First-principles data

C4F12O5Sb2 (C2/c, #15) (at 2 GPa) was studied in r²SCAN+D3(BJ), where its minimum optical phonon frequency ω_min at the Γ point (imaginary modes negative) equals 37.29 cm-1.
Within r²SCAN+D3(BJ), C48H20Cl4 (P-1, #2) (at 2 GPa) is found to have a minimum optical phonon frequency ω_min at the Γ point (imaginary modes negative) of 46.82 cm-1.
Zr4GaSi (I422) was studied in PET-OMAD-S (machine-learned potential), where its minimum optical phonon frequency ω_min at the Γ point (imaginary modes negative) equals 111.3 cm-1.
tetragonal CHN (I4mm) was studied in rVV10, where its minimum optical phonon frequency ω_min at the Γ point (imaginary modes negative) equals 221.2 cm-1.
Ni7Li3 (C2/m, #12) was studied in MACE-MPA-0 (machine-learned potential), where its minimum optical phonon frequency ω_min at the Γ point (imaginary modes negative) equals 86.61 cm-1.
Pd2Si3 (P63/mmc, #194) was studied in GGA-PBEsol, where its minimum optical phonon frequency ω_min at the Γ point (imaginary modes negative) equals 16.77 cm-1.
Within r²SCAN, Y3Pt3Sn (Cmcm, #63) (remark: doubtful: it relaxed to a cell whose proportions differ from the given one's by over 8%) is found to have a minimum optical phonon frequency ω_min at the Γ point (imaginary modes negative) of 35.82 cm-1.
TiSiO4 (P21, #4) was studied in SevenNet-0 (machine-learned potential), where its minimum optical phonon frequency ω_min at the Γ point (imaginary modes negative) equals 34.76 cm-1.
ZrAuSn (Pnma, #62) was studied in PET-OMAD-S (machine-learned potential), where its minimum optical phonon frequency ω_min at the Γ point (imaginary modes negative) equals 44.12 cm-1.
SnSiO4 (Cmmm) was studied in GGA-PBEsol, where its minimum optical phonon frequency ω_min at the Γ point (imaginary modes negative) equals 135.0 cm-1, its average high-frequency dielectric constant equals 4.080 and its n∞ (orientational average) equals 2.020.
ordered In0.5Al0.5Se (C2/c, #15) was studied in r²SCAN, where its minimum optical phonon frequency ω_min at the Γ point (imaginary modes negative) equals 24.07 cm-1.
Within HSE, SrPt2P2 (I4/mmm, #139) is found to have a minimum optical phonon frequency ω_min at the Γ point (imaginary modes negative) of -33.94 cm-1.
Within r²SCAN, InGaAl2O6 (Cm) is found to have a minimum optical phonon frequency ω_min at the Γ point (imaginary modes negative) of 70.10 cm-1, an average high-frequency dielectric constant of 3.605 and a n∞ (orientational average) of 1.899.
Within r²SCAN, HgAlSbSe (R3m, #160) is found to have a minimum optical phonon frequency ω_min at the Γ point (imaginary modes negative) of 28.13 cm-1.
Within EAM (force field), Co2NiAl3 (P3m1, #156) is found to have a minimum optical phonon frequency ω_min at the Γ point (imaginary modes negative) of 66.38 cm-1.
Within GGA-PBEsol, InAlS3 (P63/mmc) (+1% biaxial strain in the (10-10) plane) is found to have a minimum optical phonon frequency ω_min at the Γ point (imaginary modes negative) of -66.55 cm-1.
TaCoNiAl (F-43m) was studied in EAM (force field), where its minimum optical phonon frequency ω_min at the Γ point (imaginary modes negative) equals 181.2 cm-1.
Within r²SCAN, an isolated sheet of As5P (biaxial strain ε∥ = +3%) (remark: doubtful: it relaxed to a cell whose proportions differ from the given one's by over 8%) is found to have a minimum optical phonon frequency ω_min at the Γ point (imaginary modes negative) of 24.72 cm-1.
HfSn2GeO8 (Cmmm, #65) was studied in GGA-PBEsol, where its minimum optical phonon frequency ω_min at the Γ point (imaginary modes negative) equals 89.17 cm-1, its average high-frequency dielectric constant equals 4.600 and its n∞ (orientational average) equals 2.145.
Within PET-OMAD-S (machine-learned potential), TiPt3Ag2 (Cmmm, #65) is found to have a minimum optical phonon frequency ω_min at the Γ point (imaginary modes negative) of 87.78 cm-1.
Within SevenNet-0 (machine-learned potential), ordered MnSb0.5As0.25P0.25 (P-3m1, #164) is found to have a minimum optical phonon frequency ω_min at the Γ point (imaginary modes negative) of 59.31 cm-1.
Within DFT-LDA, CoNi4 (I4/m, #87) is found to have a minimum optical phonon frequency ω_min at the Γ point (imaginary modes negative) of 219.4 cm-1.
TaZrInAl (P4mm) was studied in GGA-PBEsol, where its minimum optical phonon frequency ω_min at the Γ point (imaginary modes negative) equals 94.04 cm-1.
Within SevenNet-0+D3(BJ) (machine-learned potential), C2H5Cl (P21/c, #14) (at 3 GPa) is found to have a minimum optical phonon frequency ω_min at the Γ point (imaginary modes negative) of 67.93 cm-1.
ZrV2C2 (Immm, #71) was studied in HSE, where its minimum optical phonon frequency ω_min at the Γ point (imaginary modes negative) equals 190.0 cm-1.
Zr4AsP3 (Pm-3m) was studied in GGA-PBEsol, where its minimum optical phonon frequency ω_min at the Γ point (imaginary modes negative) equals 88.04 cm-1.
W3GaC2 (P63/mmc, #194) was studied in PET-OMat-S (machine-learned potential), where its minimum optical phonon frequency ω_min at the Γ point (imaginary modes negative) equals 39.40 cm-1.
Within GGA-PBEsol, Nb4Pt5Pd (P4/mmm) is found to have a minimum optical phonon frequency ω_min at the Γ point (imaginary modes negative) of 44.97 cm-1.
Within PET-OMat-S (machine-learned potential), FeRh4CuGa2 (P4/mmm, #123) is found to have a minimum optical phonon frequency ω_min at the Γ point (imaginary modes negative) of 85.32 cm-1.
SrLa2S2F4 (I4/mmm) was studied in SevenNet-0+D3(BJ) (machine-learned potential), where its minimum optical phonon frequency ω_min at the Γ point (imaginary modes negative) equals 66.12 cm-1.
NiGaO3 (P63/mmc, #194) was studied in MACE-MPA-0 (machine-learned potential), where its minimum optical phonon frequency ω_min at the Γ point (imaginary modes negative) equals 65.82 cm-1.
C10H6N4O4 (Fmmm) (at 1 GPa) was studied in r²SCAN+D3(BJ), where its minimum optical phonon frequency ω_min at the Γ point (imaginary modes negative) equals 89.28 cm-1.